{"formula": "orthorhombic WOsGe", "sg": "Pnma", "xc": "DFT-r2SCAN", "bulk modulus B0 [GPa]": 269}